| Crystal | Case | Theory | Remark | Result |
|---|---|---|---|---|
| reaction Zn(Me-amd)(C2H5)* → Zn(C2H5)* + Me-amd* on Ru(0001) | Me-amd: N,N'-dimethylacetamidinate | harmonic transition-state theory on optB88-vdW//rev-vdW-DF2 | the same calculation in rev-vdW-DF2 missed its lab check on barriers; no saddle, as the path falls straight to the products; a reactant or product has no intact minimum | base-10 logarithm of the per-site reverse rate constant in s⁻¹ at 300 °C and unit coverages 8.9 |
| dissociation step *Mo(CH3)Cl4 → *MoCl4 + *CH3 on the (110) facet of Mo | - | harmonic transition-state theory on rev-vdW-DF2 | this method missed its lab check on barriers; only an estimate, as no saddle converged; a reactant or product has no intact minimum | base-10 logarithm of the per-site reverse rate constant in s⁻¹ at 300 °C and unit coverages 0.0 |
| the reaction SiCl3F* → SiCl3* + F* on Ni/Si-terminated NiSi(111) | - | harmonic transition-state theory on RPBE//rev-vdW-DF2 | the path may rise further; only an estimate, as no saddle converged | base-10 logarithm of the per-site reverse rate constant in s⁻¹ at 300 °C and unit coverages -8.7; log10 γ at 300 °C, γ = reaction probability per gas-surface collision -17.8 |
| H-precovered Rh(211) (15.0 × 10¹⁴ H cm⁻²): H2* → 2 H* | periodic surface cell of 1.07 square nanometres | harmonic transition-state theory on r2SCAN+rVV10//rev-vdW-DF2 | the same calculation in rev-vdW-DF2 missed its lab check on clean surfaces' barriers; getting through the layer probably has a higher barrier; the slab's lower magnetic state isn't used | base-10 logarithm of the per-site reverse rate constant in s⁻¹ at 300 °C and unit coverages 7.7; log10 of the reactive sticking coefficient at 300 °C, neglecting site blocking by the layer 0.0 |
| elementary step CNH2* + * → CNH* + H* on C54-TiSi2(111) with Si termination | - | harmonic transition-state theory on optB88-vdW//rev-vdW-DF2 | the same calculation in rev-vdW-DF2 missed its lab check on barriers; the surface itself rearranges | base-10 logarithm of the per-site reverse rate constant in s⁻¹ at 300 °C and unit coverages 4.9 |
| reaction Co(tmeda)Cl2* + H* → Co(tmeda)Cl* + HCl* on Al/Co-terminated CoAl(110) | tmeda: tetramethylethylenediamine | harmonic transition-state theory on RPBE//rev-vdW-DF2 | only an estimate, as no saddle converged | base-10 logarithm of the per-site reverse rate constant in s⁻¹ at 300 °C and unit coverages 7.1 |
| Cl* + NH3* → HCl* + NH2* on Al-terminated θ-CuAl2(001) | - | harmonic transition-state theory on r2SCAN+rVV10//rev-vdW-DF2 | the same calculation in rev-vdW-DF2 missed its lab check on barriers | base-10 logarithm of the per-site reverse rate constant in s⁻¹ at 300 °C and unit coverages 5.0 |
| the reaction Al(C2H5)3F* → Al(C2H5)2F* + C2H5* on Al/Ir-terminated IrAl(110) | - | harmonic transition-state theory on RPBE//rev-vdW-DF2 | - | base-10 logarithm of the per-site reverse rate constant in s⁻¹ at 300 °C and unit coverages 1.8 |
| scission of TiI4* into TiI3* and I* on γ-TiAl(110) terminated by Al | - | harmonic transition-state theory on RPBE//rev-vdW-DF2 | may include the slab's own magnetism; DFT didn't follow the whole path | base-10 logarithm of the per-site reverse rate constant in s⁻¹ at 300 °C and unit coverages 0.7; log10 γ at 300 °C, γ = reaction probability per gas-surface collision -5.8 |
| the reaction RhF5* + AlH3F* → RhHF5* + AlH2F* on Al/Rh-terminated RhAl(110) | - | harmonic transition-state theory on r2SCAN+rVV10//rev-vdW-DF2 | the same calculation in rev-vdW-DF2 missed its lab check on barriers; the surface itself rearranges; only an estimate, as no saddle converged; further bonds break past the saddle | base-10 logarithm of the per-site reverse rate constant in s⁻¹ at 300 °C and unit coverages 13.1 |
| the reaction SiN(CH3)2* → N(CH3)2* + Si* on Ni-terminated δ-Ni2Si(100) (axes b < a < c) | - | harmonic transition-state theory on optB88-vdW//rev-vdW-DF2 | the same calculation in rev-vdW-DF2 missed its lab check on barriers; the surface itself rearranges | base-10 logarithm of the per-site reverse rate constant in s⁻¹ at 300 °C and unit coverages 6.9 |
| the reaction MoO2Br2* + Si* → MoO2Br* + SiBr* on Si-terminated tetragonal MoSi2(112) | - | harmonic transition-state theory on r2SCAN+rVV10//rev-vdW-DF2 | the same calculation in rev-vdW-DF2 missed its lab check on barriers; the surface itself rearranges | base-10 logarithm of the per-site reverse rate constant in s⁻¹ at 300 °C and unit coverages -2.2 |